Simulation summary

Compound	Symmetry	Case	Method	Remark	Calculated energy gap [eV]	measured
27H-SiC	-	-0.5% uniaxial strain along [11-20]	DD-RSH-CAM	-	3.00	unstrained SiC (4H, P63mc): band gap 3.26 eV (indirect)
FeBr3	R-3, No. 148	at 0.5 GPa	LDA	-	0.35	-
La6BiSe8	Fm-3m, No. 225	-	PBEsol	-	0.00	-
BaYLiTe3	Cmcm	-	PBEsol	-	0.76	-
CrPt6Ga	P4/mmm, No. 123	-	r2SCAN	-	0.00	-
PbHg2STe2	Imm2	-	revM11	-	5.08	-
YMnFeGe2	I-4m2, No. 119	-	PBEsol	-	0.00	-
Ag2Cr2SnS6	C2/m, No. 12	C2/m order with 33% unlike pairs	PBEsol	doubtful: the cells may differ in a second way, such as a distortion that only some of them made, so their differences needn't come from the stated change	0.00	-